Computed values

Q: What does r²SCAN give for Mg₆VMn₃Fe₅H₃₀ (P1)?
A: The formation energy is -0.2 eV/atom.